SevenNet-0 (machine-learned potential) gives SrAgGe3 (I4mm, #107) an elastic stiffness c44 of 7.70 GPa, a Poisson's ratio from the Hill-averaged bulk and shear moduli of 0.431, a longitudinal sound velocity v_l (polycrystalline) of 3.332 km/s, an isotropic aggregate V_S of 1.159 km/s and an elastic-constant Debye temperature T_D of 138.1 K.

TASK predicts that Fe2As2O7 (C2/m, #12) has a magnetic moment of 0.73 μB/atom.

HSE06 gives Ba2HfMnO6 (Fm-3m, #225) (remark: not the ground state; doubtful) a m_h* (harmonic average over directions) of 1.162 m₀.

r2SCAN+rVV10 predicts that In2VAsO8 (Amm2, #38) (remark: doubtful: it includes the strain energy of another functional's geometry) has a formation energy of -1.98 eV/atom.

r2SCAN+SOC gives Hf4RhAu (P4/mmm, #123) a D(E) averaged from about 0.4 eV below to about 0.4 eV above E_F of 0.571 states/eV per atom.

PBEsol+SOC predicts that A-gadolinia (ε_biax = -3.6% in the (10-10) plane) has a magnetic moment of 2.78 μB/atom.

r2SCAN gives FeCo4Mn (P6/mmm, #191) (remark: doubtful) a magnetic moment of 0.98 μB/atom.

WC predicts that B2NP (R3m, #160) (ε_biax = +3% in the (10-10) plane) has a strain energy of 25.95 meV atom⁻¹ and a direction-averaged in-plane stress σ_ip (positive for tension) of 14.83 GPa.